Computed values

r2SCAN meta-GGA predicts that Sr2BiIn3O8 (space group R3m) has an avg. Bader vol. (Sr) of 18.2 Å³, an avg. Bader vol. (Bi) of 25.0 Å³, an avg. Bader vol. (In) of 12.2 Å³ and an avg. Bader vol. (O) of 15.7 Å³.
r2SCAN with spin–orbit coupling predicts that InLaPO (space group R-3m) has a SOC-induced valence-band spin splitting of 0.00 meV, a linear spin-splitting coefficient for holes of 0.00 eV Å, a spin-splitting energy ΔE (CB) of 0.00 meV and a spin-splitting parameter α of the conduction band of 0.00 eV Å.
r2SCAN meta-GGA predicts that PbCdK2 (space group Cmcm) has a ΔEf of -0.28 eV per atom.
r2SCAN+rVV10 shifted to the HSE06 gap gives BaAl2Se4 (space group I4/m) an ordinary index no at 589 nm (E ⊥ c) of 2.36 and a real part of the refractive index for E ∥ c at 589 nm of 2.43.
HSE06 hybrid DFT predicts that NiAcF6 (space group C2/m) has a largest sphere-integrated Ni moment magnitude of 0.84 μ_B.
r2SCAN meta-GGA gives RhSrBa3O6 (space group R-3c) a K/G of 2.19, a longitudinal sound velocity of 4.96 km s⁻¹, a vt of 2.64 km s⁻¹, an average acoustic velocity of 2.95 km s⁻¹, a characteristic Debye temperature Θ of 344 K and an amorphous limit of the lattice thermal conductivity of 0.87 W/mK.
r2SCAN meta-GGA gives Zr6AlN4 (space group Cmcm) a bulk modulus B0 of 189 GPa.
HSE06 hybrid DFT gives SnLiRbSe2 (space group C2/m) a theoretical band gap of 1.77 eV.